First-principles data

crystal, space group, case, functional, remark, result
amorphous InGaZnO₄ slab bearing 6.9 OH per square nanometer of surface, -, "band of the rock of SiH2 bonded to two O (mixed with the skeletal bend at SiH2 bonded to two O; one mode per cell) at the reacting site after the step O-H* + O-SiH3* → (O)2SiH2* + H2 (earlier: SiH3(NiPr2) binds at O-H and loses NiPr2 as HNiPr2), slab model with a cell area of 1.2 nm²", rev-vdW-DF2, "such values missed their lab check in r2SCAN+rVV10; one small patch, and a learned potential made the glass; the product may have lower forms", wave number (harmonic) 666 cm-1
Ir Σ5 (001) twist GB (fcc) with Ge, -, Γ = 1/0.74 atoms/nm², r2SCAN meta-GGA, not checked against measurements, "segregation energy to the free surface, referenced to a substitutional solute in bulk Ir, without solute migration to another surface site after cleavage (negative favours segregation) -2.08 eV"
Ge substituting for Rh at the Σ3 (111)[1-10] symmetric tilt grain boundary in CsCl-type RhAl, -, "substituting on the most compressed Rh site, one solute atom per 0.61 nm²", r2SCAN meta-GGA, not checked against measurements; the solute relaxes over 1 Å off that site, segregation energy from substitutional solution in the RhAl bulk (negative when the solute is bound) -2.00 eV
(010) facet of beta-phase Ga₂O₃ hydroxylated to 5.8 terminal and 5.8 bridging OH sites per nm², -, "band of the Ga-O stretch of OH bonded to Ga (mixed with the antisymmetric Ga-O stretch of OH bonded to two Ga; the 3rd highest in wavenumber of 3 such; 2 modes per cell), slab model with a cell area of 1.4 nm²", DFT (PBEsol), not checked against measurements, IR intensity per cell from the dynamic dipole normal to the surface 6.2 km/mol
amorphous SiO2 with 4.1 OH per nm², -, "reaction O-SiMe2Cl* + H2O → O-SiMe2(OH)* + HCl (co-reactant's ligand exchange; following O-H* + SiMe2Cl2 → O-SiMe2Cl* + HCl; the grafted Si is bonded to one O of the surface), 1.45 nm² cell", HSE06-D3(BJ)//r2SCAN+rVV10 with a ωB97M-V cluster correction, not checked against measurements; one patch of a glass that a learned potential made, E_ads before reaction (negative = bound) -0.48 eV; reaction energy from separated reactants to separated products -0.10 eV; reaction energy from isolated reactants to adsorbed products (before desorption) -0.40 eV; gaseous product desorption energy 0.30 eV
zinc-blende SiC, -, "iron on the silicon site, 3C polytype, charge +2, spin 1, about Td symmetry, nucleus: Si with 4 C at 1.88 to 1.90 Å, 6.17 Å from the atom with the most spin, mean of 12 alike", PBEsol on HSE06 geometries, may be spin-contaminated, spin-up minus spin-down electron count in the atom's Voronoi cell 0.001 electrons
baddeleyite (ZrO₂), -, "complex of lanthanum on the zirconium site and aluminum on the zirconium site, charge -1, spin 1/2, about C1 symmetry, nucleus: O with 1 O at 2.12 Å and 3 Zr at 2.13 to 2.17 Å, 2.12 Å from the atom with the most spin", r2SCAN on HSE06 geometries, this charge is never the stable one, oxygen-17 quadrupole coupling constant (QCC) -6.12 MHz; spin-up minus spin-down electron count in the atom's Voronoi cell 0.456 electrons
"hydroxylated monoclinic HfO2(-111), with 2.3 terminal OH and 2.3 bridging OH per nm²", -, "reaction O-H* + O-SiCl3* → (O)2SiCl2* + HCl (later ligand exchange; following O-H* + SiCl4 → O-SiCl3* + HCl; the grafted Si is bonded to two O of the surface), 1.31 nm² cell", rev-vdW-DF2//r2SCAN+rVV10, not checked against measurements, "ΔE_rxn,sep at the best site found 0.63 eV"
"indium zinc oxide (amorphous, 1 In per 1 Zn)", -, "In atom (bonded to 5 O; to 6 O without the defect; 3.79 Å from the defect) at an O vacancy (charge +2; the missing O was bonded to 1 In and 2 Zn; nearest metals Zn at 2.1 Å, Zn at 2.1 Å, In at 2.5 Å, In at 3.4 Å and Zn at 3.5 Å)", LAK on r2SCAN geometries, "such values missed their lab check, which had only other elements; a learned potential made the glass", quadrupole coupling constant C_Q of ¹¹⁵In 177 MHz
Si₂N₂O, Cmc2₁, "complex of phosphorus on the silicon site and aluminum on the silicon site, charge -1, spin 1/2, about C1 symmetry, nucleus: P with 1 O at 1.61 Å and 3 N at 1.71 to 1.89 Å, part of the defect and with the most spin", HSE06 hybrid DFT, this charge is never the stable one, spin-up minus spin-down electron count in the atom's Voronoi cell 0.441 electrons; s-projected spin magnetization within the atom's PAW sphere 0.126 electrons; p contribution to the site's PAW-sphere spin magnetisation 0.149 electrons; integrated d spin density inside the atomic PAW sphere 0.036 electrons
AlN, -, "complex of a vacancy on the aluminum sublattice and yttrium on the aluminum site, charge -2, spin 1/2, about Cs symmetry, nucleus: N with 3 Al at 1.80 to 1.82 Å, 3.44 Å from the atom with the most spin, mean of 2 alike", DD-PBE0 on HSE06 geometries, -, ¹⁴N Fermi contact hyperfine constant 1.48 MHz; nitrogen-14 anisotropic hyperfine parameter (A∥ − a)/2 0.93 MHz; ¹⁴N NQCC -0.64 MHz; spin-up minus spin-down electron count in the atom's Voronoi cell 0.016 electrons
bare Pt(111), -, "surface Pt atom (bonded to 9 Pt, and to Si of the adsorbate; 0.2 Å above the adsorbate-free surface's top heavy atom) beside the adsorbed product of the step SiHMe3 → SiMe3* + H*, coverage 0.94 per nm²", r2SCAN+rVV10, the program warned about the relaxation's electronic state; the product may have lower forms, shortest Pt–Pt bond length 2.76 Å; largest bond length d(Pt–Pt) 2.92 Å; interatomic distance of the Pt-Si bond (substrate to adsorbate) 2.35 Å
As impurity at the Σ9 (114)[11̄0] symmetric tilt grain boundary in body-centered cubic Mo, -, Γ = 1/0.84 atoms/nm², r2SCAN meta-GGA, not checked against measurements, "ΔE_seg,FS from substitutional bulk Mo, minimum-energy site on either fracture surface, negative if bound -3.30 eV"
La₂O₃, P3̄m1, "A-type phase, stretched along [21̄1̄0] under uniaxial stress", DFT (PBEsol), not checked against measurements; in r2SCAN an instability sets in before the peak, engineering tensile strain at peak stress 25 %
"fluorinated α-Al2O3(0001), with 10.2 F per nm²", -, "ligand transfer F* + HCOOH → HCOO* + HF, which hands HCOO to a top Al atom (originally bonded to 2 O and 2 F), 1.37 nm² cell", ωB97M-V//r2SCAN+rVV10, not checked against measurements; the starting site has a lower form, "reactant adsorption energy before reaction (negative means binding) -1.70 eV; reaction energy from the separated reactants to the separated products -0.41 eV; reaction energy from the separated reactants to the adsorbed products, before desorption -1.33 eV; E_des of the gaseous product 0.92 eV"
"interstitial H near SiO₂ on the (0001)/(000-1) faces of 4H-SiC, model 3", -, "4.7 Å into the 4H-SiC from interface 2, the C face, (000-1), of 4H-SiC against SiO2, bonded to 1 C at charge +1, bonded to 3 Si at charge -1", HSE06 hybrid DFT, one site in one model, "net spin magnetic moment in charge state +1 0.00 μ_B; nearest-neighbor distance of the H atom, to C, charge state +1 1.109 Å; partial charge of the hydrogen atom from intrinsic atomic orbitals, charge state +1 0.27 e"
BP, F4̄3m, "under uniaxial tension along [110], all other stress components relaxed", r2SCAN meta-GGA, -, volume change at 1% tensile strain 0.8 %; volume change at 2.5% tensile strain 2.0 %; volume change at 5% tensile strain 3.9 %; volume change at 7.5% tensile strain 5.8 %; volume change at 10% tensile strain 7.6 %; volume change at 12.5% tensile strain 9.5 %
amorphous In-Ga-Zn-O (In:Ga:Zn = 1:1:4), -, "Zn atom (bonded to 4 O; 3.98 Å from the defect) at an O vacancy (charge +2; the missing O was bonded to 4 Zn; nearest metals Zn at 1.9 Å, Zn at 2.0 Å, Zn at 2.2 Å, Zn at 2.5 Å and Zn at 3.4 Å)", LAK on r2SCAN geometries, such values missed their lab check; a learned potential made the glass; includes a lasting rearrangement of the glass, C_Q(⁶⁷Zn) 50.2 MHz
Si, Fd3̄m, "cleavage fracture on a (111) plane decorated with As_Si substitutional defects, 3.9 As atoms/nm² (1 per 2 primitive surface cells), charge-neutral supercell, cleaved between atomic layers 2.36 Å apart, As on the relaxed cleavage surface", r2SCAN meta-GGA, -, net Bader charge of arsenic -0.72 e; d_min(As-Si) 2.416 Å; height h_As above the highest host surface atom 0.37 Å; atomic magnetic moment of arsenic 0.01 μ_B
MoSi₂, I4/mmm, "P at a vacancy trap on the Mo sublattice, P adjacent to 7 Si and 1 Mo", r2SCAN+rVV10 on rescaled r2SCAN geometries, not checked against measurements, "binding energy E_b between the vacancy and the P interstitial (zero-point vibrations omitted, positive if binding is favourable) 3.91 eV; E_b(P–vacancy) for interstitial P (positive = bound, incl. r²SCAN ZPE) 3.93 eV"
ordered Hf₀.₅Zr₀.₅O₂, Pc, "complex of silicon on the hafnium site and nitrogen on the oxygen site, polar orthorhombic phase, Hf and Zr in alternate (001) planes, charge +2, spin 1/2, on the O site with 2 Hf and 2 Zr at a mean 2.19 Å, about C1 symmetry, nucleus: N with 1 O at 1.36 Å, 1 Si at 1.81 Å and 1 Zr at 2.39 Å, part of the defect and with the most spin", PBEsol on HSE06 geometries, -, ¹⁴N Fermi contact hyperfine constant 23.6 MHz; nitrogen-14 anisotropic hyperfine parameter (A∥ − a)/2 33.5 MHz; spin-up minus spin-down electron count in the atom's Voronoi cell 0.618 electrons
GaN, -, "complex of a vacancy on the nitrogen sublattice and phosphorus on the nitrogen site, charge +1, C1 symmetry, local vibrational mode: the highest of 3, in a phonon gap", RPBE at r2SCAN's lattice, "its lab check passed, but had no case like this", wave number within the harmonic approximation 469 cm-1
wurtzite AlN with Be on 16.7% of the cation sites and Zr on 16.7% of the cation sites, -, "stress-free, one quasi-random Al32Be8Zr8N48 cell, lowest unconstrained path found for polarization reversal in 48 formula units", HSE06 on r2SCAN+rVV10 geometries, not checked against measurements, polarization switching barrier 37.4 meV per formula unit
"AlH(CH₃)₂/IrAl(110) adsorption system (Al/Ir-terminated, 2.9 CH₂CHCH₂/nm² preadsorbed)", -, periodic surface cell of 1.02 square nanometres, rev-vdW-DF2, this method missed its lab check on clean surfaces, "surface binding energy of the adsorbate, E_b (negative if bound) -2.85 eV"